Calculated properties

r2SCAN run on gallium zinc oxide (amorphous, 5 Ga per 1 Zn), Ga atom (bonded to 4 O; 2.85 Å from the defect) at an O vacancy (charge +2; the missing O was bonded to 2 Ga and 1 Zn; nearest metals Zn at 2.1 Å, Ga at 2.4 Å, Ga at 2.6 Å, Ga at 2.9 Å and Ga at 3.2 Å) (remark: such values missed their lab check; a learned potential made the glass) finished: NQCC C_Q for Ga-71 = 24.0 MHz, electric field gradient asymmetry parameter = 0.53
HSE06 on r2SCAN geometries run on amorphous mixed oxide of indium, gallium and zinc in the atomic proportions 3:1:1, Ga atom (bonded to 4 O; 3.20 Å from the defect) at interstitial H (charge -1; as H on metal; nearest metals In at 1.8 Å, In at 2.3 Å, In at 2.7 Å, In at 3.0 Å and Ga at 3.2 Å) (remark: such values missed their lab check; a learned potential made the glass; usually not the lowest form at this charge) finished: NQCC C_Q for Ga-71 = -16.2 MHz
r2SCAN with semicore states run on indium gallium oxide (amorphous, 1 In per 5 Ga), Ga atom (bonded to 6 O at 1.92 to 2.27 Å), defect-free, quenched sample 7 (remark: such values missed their lab check; a learned potential made the glass) finished: NQCC C_Q for Ga-71 = 18.7 MHz
r2SCAN run on amorphous mixed oxide of indium, gallium and zinc in the atomic proportions 2:1:3, Ga atom (neighbours O at 1.85, 1.86 and 1.90 Å; H at 1.57 Å; nearest metal Zn at 3.03 Å; 1.57 Å from the defect) at an O vacancy holding one H (charge +1; as H on metal; the missing O was bonded to 1 Ga and 2 Zn; nearest metals Ga at 1.8 Å, Zn at 1.9 Å, Zn at 2.1 Å, Zn at 2.9 Å and Ga at 3.3 Å) (remark: such values missed their lab check; a learned potential made the glass) finished: NQCC C_Q for Ga-71 = 18.0 MHz, electric field gradient asymmetry parameter = 0.84
HSE06 on r2SCAN geometries run on amorphous In-Ga oxide (In:Ga = 2:1), Ga atom (bonded to 4 O; 3.61 Å from the defect) (the higher in coupling of 2 such) at an O vacancy holding two H (charge +2; as one H on metal and a hydroxyl; the missing O was bonded to 4 In; nearest metals In at 2.1 Å, In at 2.2 Å, In at 2.5 Å, In at 2.6 Å and Ga at 3.6 Å) (remark: such values missed their lab check; a learned potential made the glass) finished: NQCC C_Q for Ga-71 = 23.7 MHz
HSE06 on r2SCAN geometries run on indium gallium oxide (amorphous, 3 In per 1 Ga), Ga atom (bonded to 4 O; 3.91 Å from the defect) at an O vacancy holding one H (charge +1; as H on metal; the missing O was bonded to 3 In; nearest metals In at 2.2 Å, In at 2.5 Å, In at 2.6 Å, In at 2.8 Å and Ga at 3.0 Å) (remark: such values missed their lab check; a learned potential made the glass) finished: NQCC C_Q for Ga-71 = 12.5 MHz
HSE06 on r2SCAN geometries run on gallium zinc oxide (amorphous, 1 Ga per 1 Zn), Ga atom (bonded to 4 O; 2.72 Å from the defect) at interstitial H (charge -1; as H on metal; nearest metals Ga at 1.5 Å, Zn at 2.1 Å, Ga at 2.7 Å, Zn at 2.9 Å and Ga at 3.1 Å) (remark: such values missed their lab check; a learned potential made the glass; usually not the lowest form at this charge; includes a lasting rearrangement of the glass; the sign means little, as η is near 1) finished: NQCC C_Q for Ga-71 = -12.1 MHz
HSE06 on r2SCAN geometries run on amorphous mixed oxide of indium, gallium and zinc in the atomic proportions 2:1:2, Ga atom (bonded to 4 O; 3.57 Å from the defect) (the higher in coupling of 2 such) at an O vacancy (charge 0; the missing O was bonded to 2 In and 1 Zn; nearest metals In at 1.7 Å, In at 1.9 Å, Zn at 2.0 Å, Zn at 2.9 Å and Ga at 3.6 Å) (remark: such values missed their lab check; a learned potential made the glass) finished: NQCC C_Q for Ga-71 = 21.2 MHz